[HSE06-D3(BJ)//r2SCAN+rVV10] α-cristobalite SiO2(101) with 4.9 single silanols per nm², reaction O-W(NtBu)2(NMe2)* + NH3 → O-W(NtBu)(NH2)(NHtBu)(NMe2)* (addition across a double bond; following O-H* + W(NtBu)2(NMe2)2 → O-W(NtBu)2(NMe2)* + HNMe2; the grafted W is bonded to one O of the surface), 1.63 nm² cell (remark: not checked against measurements): reaction energy ΔE (separated reactants → product) = 0.29 eV, ΔEr (separated reactants → product) at the best site found = -0.15 eV
[LAK on r2SCAN geometries] amorphous ternary oxide containing gallium and zinc in a mole ratio of 5 to 1, O atom (bonded to 3 Ga; 3.45 Å from the defect) at interstitial H (charge -1; as a hydroxyl; nearest metals Zn at 2.5 Å, Ga at 2.5 Å, Ga at 2.6 Å, Ga at 2.6 Å and Ga at 2.8 Å) (remark: such values missed their lab check; a learned potential made the glass; metals trap two of the electrons): ¹⁷O quadrupole coupling C_Q (eQV_zz/h) = 5.11 MHz